compound	space group	case	functional	remark	result
double perovskite Ca2AlTaO6	-	-	r2SCAN	without LO-TO splitting	highest phonon wavenumber at q = 0 (without LO–TO splitting) 851 cm⁻¹
Ca2MgSbN	P4/mmm, tetragonal	holes in the valence band	r²SCAN + spin-orbit coupling	The undoped crystal's own electrons and holes change the coefficient by 10 μV/K or more up to 10¹⁹ per cm³ at 300 K, up to 10¹⁹ at 600 K and up to 10²⁰ at 900 K, and the second set's often at heavier doping and lower temperature too. Those values hang on the gap, and on giving electrons and holes the same relaxation time. r2SCAN usually makes a gap too narrow. HSE06 gives these bands a gap of 0.05 eV	maximum power factor per unit relaxation time (PF/τ) at 300 K 4.8 ×10¹⁰ W/(m K² s); maximum power factor per unit relaxation time (PF/τ) at 600 K 8.9 ×10¹⁰ W/(m K² s); maximum power factor per unit relaxation time (PF/τ) at 900 K 20 ×10¹⁰ W/(m K² s)
SrYCuSe3	Cmcm, orthorhombic	conduction electrons	r²SCAN + spin-orbit coupling	-	Seebeck coefficient α for a doping density of 1e+18/cm³ at 300 K -450 uV/K; Seebeck coefficient α for a doping density of 1e+19/cm³ at 300 K -256 uV/K; Seebeck coefficient α for a doping density of 1e+20/cm³ at 300 K -93 uV/K; Seebeck coefficient α for a doping density of 1e+21/cm³ at 300 K -25 uV/K
Sr3P6O6N8	P-3, trigonal	conduction electrons	HSE06 + spin-orbit coupling	-	peak thermoelectric power factor per relaxation time at 300 K for a thermopower magnitude of 100 μV/K or more 3.1 ×10¹⁰ W/(m K² s); peak thermoelectric power factor per relaxation time at 600 K for a thermopower magnitude of 100 μV/K or more 13 ×10¹⁰ W/(m K² s)
Na2ThF6	P321	-	r2SCAN	-	powder d_eff 0.26 pm/V; largest nonlinear optical coefficient d with fundamental and second harmonic polarised in the same direction 0.37 pm/V; Miller's ratio 0.121 pm/V
MgIn2Te2Se2	C2, monoclinic	conduction electrons	HSE06 + spin-orbit coupling	-	Seebeck coefficient α for a doping density of 1e+18/cm³ at 900 K -442 uV/K; Seebeck coefficient α for a doping density of 1e+19/cm³ at 900 K -254 uV/K; Seebeck coefficient α for a doping density of 1e+20/cm³ at 900 K -127 uV/K
SrYCuTe2S	Cmcm	holes	HSE06 + spin-orbit coupling	-	Seebeck coefficient α for a doping density of 1e+18/cm³ at 900 K 602 uV/K; Seebeck coefficient α for a doping density of 1e+19/cm³ at 900 K 414 uV/K; Seebeck coefficient α for a doping density of 1e+20/cm³ at 900 K 226 uV/K; Seebeck coefficient α for a doping density of 1e+21/cm³ at 900 K 76 uV/K
D022 vanadium trialuminide	I4/mmm, tetragonal	-	r2SCAN	may be too low, without LO-TO splitting	phonon cut-off frequency ν_max 440 cm⁻¹
CuAlSeS	I212121	at 300 K	r2SCAN	-	lattice thermal conductivity κL in the a direction 5.3 W/m-K; phonon thermal conductivity along b 5.0 W/m-K; lattice part of the thermal conductivity along c 5.2 W/m-K
Y2Hf2O5S2	I4/mmm, tetragonal	-	r2SCAN	-	mean polar LO phonon energy 61 meV
half-Heusler HfCoSb	-	-	r2SCAN	-	frequency of the strongest Raman-active phonon 180 cm⁻¹; percentage contribution of the strongest mode to the total integrated Raman intensity 51; Raman scattering efficiency S of the strongest mode 2900 ×10⁻⁹ per cm per sr; total Raman efficiency S_tot 5600 ×10⁻⁹ per cm per sr; average electronic dielectric constant 16.28
Ba3Sc2O5Se	P4/mmm, tetragonal	holes in the valence band	HSE06 + spin-orbit coupling	-	Seebeck coefficient α for a doping density of 1e+18/cm³ at 600 K 618 uV/K; Seebeck coefficient α for a doping density of 1e+19/cm³ at 600 K 420 uV/K; Seebeck coefficient α for a doping density of 1e+20/cm³ at 600 K 230 uV/K; Seebeck coefficient α for a doping density of 1e+21/cm³ at 600 K 108 uV/K